First-principles data

At the hybrid DFT (HSE06) level, scandium orthoaluminate (ScAlO$_3$) [P2$_1$/m] ((100) biaxial strain, ε = +3%) shows a calculated lowest direct band-gap energy E$_{dir}$ of 6.590 eV. According to TASK, Zn$_6$Te$_5$S [Cm] has a calculated lowest direct band-gap energy E$_{dir}$ of 1.973 eV. At the TASK level, Mg$_2$AsN$_3$ [Cmc2$_1$] shows a calculated lowest direct band-gap energy E$_{dir}$ of 4.468 eV. At the GW (G0W0@r²SCAN) level, TaRuAs [F$\bar{4}$3m] ((111) biaxial strain, ε = +1.5%) shows a calculated lowest direct band-gap energy E$_{dir}$ of 1.205 eV. At the evGW0@r²SCAN level, chalcopyrite zinc tin nitride (pressure: 7.5 GPa) shows a calculated lowest direct band-gap energy E$_{dir}$ of 1.150 eV. According to HISS+SOC, Al$_5$As$_3$Sb$_2$ [Imm2] has a calculated lowest direct band-gap energy E$_{dir}$ of 1.573 eV. According to DFT (LDA), HgZn$_2$S$_3$ [R3m] has a calculated lowest direct band-gap energy E$_{dir}$ of 0.463 eV. At the HISS+SOC level, Na2CdSnTe4 [I-4] (on the lattice of Na2ZnSnTe4) shows a calculated lowest direct band-gap energy E$_{dir}$ of 2.154 eV.